Calculated properties

CdZn2STeSe (I212121) / Stillinger-Weber (force field) / cell volume per atom 23.8 Å3/atom
Ca2Ir2GaSi (P4mm), neutral H interstitial, 24-atom cell / r²SCAN / maximum atomic displacement in the host lattice 0.135 Å
beta-germanium(IV) nitride, Au_Ge center, sublattice concentration 1/18 / LDA / theoretical E_LUMO − E_HOMO 0.230 eV
Sn4S6SeTe (P3m1), Se_Sn^0 center (site 4 of 4), 36-atom simulation cell / r2SCAN+rVV10 / average DOS within approximately ±0.4 eV of the Fermi level 0.155 states/eV per atom
Sc3Ru2Ni (P4/mmm), Zn substituting for Ni, 1 in 4 / r2SCAN+rVV10 / average DOS within approximately ±0.4 eV of the Fermi level 0.468 states/eV per atom
Hf2CrN3 (Immm), (001) surface, 9.2-Å-thick slab / PBEsol+DMFT / maximum dynamically screened moment of a d shell in the paramagnetic state 2.734 μB / maximum equal-time d-shell moment 3.050 μB
HfTa4C3N (Cm) / vdW-DF-cx / average DOS within approximately ±0.4 eV of the Fermi level 0.403 states/eV per atom
TiNb2Ge2 (P4/mbm) / PBEsol / cell volume per atom 16.1 Å3/atom
PdSnF6 (P-31c), In_Pd center, sublattice concentration 1/6 / PBEsol / substitution energy E_sub -5.15 eV
Zr4ZnGa (I422), Ga_Zr^0 center, 24-atom cell, chemical potentials of the pure elements / PET-OMat-S (machine-learned potential) / E_form 0.20 eV
Ba2Au3Ga4Ge (C222), Cd substituting for Ga (site 2 of 3), 1 in 12 / HSE06 (remark: doubtful: it includes the strain energy of another functional's geometry) / substitution energy E_sub 0.27 eV
YNiP (P63/mmc), Co_Ni center, sublattice concentration 1/12 / MACE-MPA-0 (machine-learned potential) / substitution energy E_sub 0.48 eV
YAlSi (I41md), (110) surface, 7.2-Å-thick slab / SOGGA (remark: doubtful: it includes the strain energy of another functional's geometry) / surface energy per unit area 1.37 J/m2
RuCo2Ni2Al5 (P4mm), (110) surface, 6.2 Å film / HSE06 (remark: doubtful) / WF 4.80 eV
Mg2Au2Ag3 (C2/m), (001) surface, 12.9 Å film / r²SCAN / surface energy per unit area 1.07 J/m2
Sc2Zr2O7 (C2/m), (010) surface, 8.9-Å-thick slab / HSE06 / theoretical lowest direct bandgap 5.559 eV